First-principles data

Calculations on tetragonal CoPd2Zn intermetallic [P4mm] (+1.5% (001) biaxial strain) with r2SCAN yield a magnetization M of 0.48 μ_B/atom. Calculations on rhombohedral Sc4RhCo2Hg intermetallic [R-3m] (-2.4% (0001) biaxial strain) with r2SCAN yield a magnetization M of 0.24 μ_B/atom.